First-principles data

Task: estimate the r²SCAN+rVV10 result for TiYAl2O6 in P4/mmm.
Answer: calculated energy band gap 0.0 eV

Q: What does r2SCAN give for CuOsCa2O6 in Fm-3m (in the LiOsCa2O6 lattice)?
A: The magnetization M is 0.3 μB/atom.

Task: estimate the MACE-MPA-0 (machine-learned potential) result for Nb2MoN3 in P-6m2 (uniaxially strained by -1.5% along [1-100]).
Answer: average volume per atom 11 Å^3/atom

Q: What does r2SCAN give for InBP2 in P3m1?
A: The lowest optical phonon frequency at Γ (imaginary shown as negative) is 88.69 cm-1.

Q: What does r²SCAN+rVV10 give for SnSiGeO6 in P1 ((001) in-plane biaxial strain of -4.5%, no out-of-plane cell relaxation) (remark: doubtful)?
A: The hole effective mass (harmonic mean over directions) is 4.547 m₀.

Q: What does rigid-ion Morse (force field) give for GeSi2O6 in C222 (uniaxially strained by +1% along [010])?
A: The energy relative to the unstrained structure is 0.497 meV atom⁻¹ and the uniaxial tensile stress (negative in compression) is 1.075 GPa.

Task: estimate the revPBE result for HfTiV2O8 in Cmm2.
Answer: magnetization M 0.2 μB/atom

Task: estimate the PBEsol result for Ag2CoSnS4 in Fmm2.
Answer: crystal density 5.053 g/cm^3, nearest-neighbor distance averaged over all atoms 2.308 Å, a-axis length 7.682 Å, length of lattice vector b 7.696 Å, length of lattice vector c 11.60 Å and average distance from the Ag site to its 4 nearest neighbors 2.484 Å

Q: What does r²SCAN+SOC give for Ba2HfPbO6 in P4/mmm (uniaxially strained by +1.2% along [001])?
A: The calculated Eg^dir is 1.003 eV.

Q: What does PBE give for NiAgAl2 in R3m ((0001) biaxial strain, ε = -3%) (remark: doubtful)?
A: The energy relative to the unstrained structure is 18.78 meV atom⁻¹.

Q: What does PBE give for YScAlN3 in Imm2?
A: The enthalpy of formation is -1.5 eV/atom.

Q: What does LDA give for Hf2NbMoN4 in P3m1 ((0001) biaxial strain, ε = -0.8%)?
A: The near-Fermi-level density of states (DOS, window half-width ≈ 0.2 eV) is 0.452 states/eV per atom.